compound  space group  theory  static dielectric constant κ
lithium calcium silver bromide (LiCa$_2$AgBr$_6$)  No. 146  r²SCAN  8.6